crystal	symmetry	functional	remark	result
CsTl2NpCl8	P-1	r2SCAN+rVV10	-	E_form -1.7 eV/atom
TiIr3Zn2	Cmmm	r²SCAN	metallic, and in good metals electrons carry most of the heat	Pugh's ratio B/G 2.21; vl 5.07 km/s; transverse elastic wave velocity vt 2.69 km/s; average elastic wave velocity vm 3.01 km/s; Debye temp. 373 K; minimum lattice contribution to the thermal conductivity 1.0 W m-1 K-1
Na2TlPuO6	P2_1/c	r²SCAN	-	hole effective mass at 8° from the normal to the ab plane 2.1 m₀; hole effective mass along the b axis 3.0 m₀; hole effective mass at 8 degrees from the crystallographic a direction 3.1 m₀
Zr6CI12	R-3	r2SCAN+rVV10	-	energy above the ground-state hull 0.0 meV/atom; atomisation energy per atom 4.32 eV/atom; D_calc 5.60 g/cm3; heat of formation with spin-orbit effects included -1.096 eV/atom
FePdTeO6	P4_2nm	HSE06	-	largest unsigned sphere-projected magnetic moment among iron sites 4.02 μB; largest unsigned sphere-projected magnetic moment among palladium sites 0.55 μB
Ta2Nb3	Fmmm	r²SCAN	-	mean Bader effective charge QB of Ta -0.04 e; mean Bader effective charge QB of Nb 0.03 e
Ac2Sc2Ge2C	I4/mmm	r²SCAN	-	number of 4p electrons per germanium atom in filled states 3.2; EF-referenced center of mass of the occupied Ge 4p partial DOS -1.87 eV; number of 2p electrons per carbon atom in filled states 3.4; EF-referenced center of mass of the occupied C 2p partial DOS -2.25 eV
Na2CrSe3	C2/m	r²SCAN	-	E_form -1.0 eV/atom
Zn3Mn2Ta6O20	P1	r2SCAN+U	-	Mn-site μ_spin magnitude (incl. SOC) 4.14 μB
La3SbTe2	P-3m1	r2SCAN+rVV10	-	reflectivity for light of wavelength 450 nm 28 %; reflectivity for light of wavelength 550 nm 25 %; reflectivity for light of wavelength 633 nm 24 %; reflectivity for light of wavelength 650 nm 23 %
La2CoB10	Pbam	r²SCAN	-	magnitude of the Co quadrupole coupling constant 62.0 MHz; highest Co NQR frequency 13.2 MHz
CeTc4P2	Cmmm	r²SCAN	-	density of states at the Fermi level 0.78 per eV per atom
TiNiRuAl	F-43m	r²SCAN	-	distance between the nearest nickel and aluminum atoms 2.58 Å; distance between the nearest titanium and nickel atoms 2.58 Å; distance between the nearest titanium and ruthenium atoms 2.58 Å
MgHf2Pd2	P4/mbm	r²SCAN	-	bulk modulus B0 130 GPa
AgMnV2O7	C2	r2SCAN+U	-	elastic constant C46 2.8 GPa
Ta5Mn4Fe	P4/mmm	r²SCAN	-	E_form -0.1 eV/atom
Mg4PdPt3	R-3m	r²SCAN	-	volume-normalised absorption cross-section of a small spherical particle in water over 400–700 nm 22 μm²/μm³; volume-normalised absorption cross-section of a small spherical particle in water over 700–1350 nm 3.7 μm²/μm³
FeIr3Zn2	Cmmm	r²SCAN	-	Bader volume averaged over Fe sites 9.1 Å^3; Bader volume averaged over Ir sites 17.6 Å^3; Bader volume averaged over Zn sites 9.5 Å^3
YWO4	C2	r2SCAN+U shifted to the HSE06 gap	-	refractive index nb at 589 nm 2.19; index of refraction at 51° to the a-axis for a wavelength of 589 nm 2.19; principal index of refraction at λ = 589 nm with vibration direction 11° from c 2.33
C10H6Cd2O10	C2/c	r2SCAN+rVV10	-	principal EFG component Vzz at the Cd site 6.24 ×10²¹ V/m²; cadmium electric field gradient (EFG) asymmetry parameter 0.72
KAlTe2	C2/c	r2SCAN + SOC	-	valence-band spin splitting Δv 0.00 meV; valence-band spin-splitting coefficient α 0.00 eV Å; spin splitting ΔCB 0.00 meV; linear spin-splitting coefficient of the conduction band 0.00 eV Å
MnH2Se2	C2/m	r2SCAN+rVV10	-	volume-normalised absorption cross-section of a small spherical particle in water over 400–700 nm 17 μm²/μm³; volume-normalised absorption cross-section of a small spherical particle in water over 700–1350 nm 4.1 μm²/μm³
Cs2LiCr3F12	R-3m	r2SCAN+U	-	energy above the ground-state hull 0.0 meV/atom; D_calc 4.05 g/cm3
Ca3PbF2	Cmcm	r2SCAN shifted to the HSE06 gap + SOC	-	refractive index in the long-wavelength limit 3.35; ion-clamped dielectric constant 11.2; RI at 589 nm 3.55; long-wavelength Δn 0.639; Δn(589 nm) 1.474; absorption threshold for vertical transitions at α = 1 μm⁻¹ 1.10 eV